Ga vacancy near the interface of SiO2 on the polar faces of Al0.25Ga0.75N, depth 5.8 Å into Al0.25Ga0.75N from interface 1 (metal-face Al0.25Ga0.75N(0001)/SiO2 interface), bonded to 4 N
functional: HISS
remark: one site in one model; the same calculation in HSE06 missed its lab check
trap energy ET − EV for the 0/-1 transition, with respect to the Al0.25Ga0.75N valence band: 1.92 eV

Al vacancy close to the Al0.25Ga0.75N(0001)/Al2O3 interface, interface 1: Ga-polar Al0.25Ga0.75N(0001) against Al2O3, site 3.4 Å into Al0.25Ga0.75N with 4 N neighbours
functional: r2SCAN meta-GGA
remark: one site in one model; the same calculation in HSE06 missed its lab check
trap energy ET − EV for the 0/-1 transition, with respect to the Al0.25Ga0.75N valence band: 0.91 eV
trap energy ET − EV for the -1/-2 transition, with respect to the Al0.25Ga0.75N valence band: 1.39 eV
trap energy ET − EV for the -2/-3 transition, with respect to the Al0.25Ga0.75N valence band: 1.99 eV

a Si dangling bond (backed by three N) with As in place of the Si near the interface of Si3N4 on the polar faces of Al0.25Ga0.75N, 1.0 Å into the amorphous Si3N4 from interface 2, the N face, (000-1), of Al0.25Ga0.75N against Si3N4
functional: TASK
remark: one site in one model; the same calculation in HSE06 missed its lab check
trap energy ET − EV for the 0/-1 transition, with respect to the Al0.25Ga0.75N valence band: 3.26 eV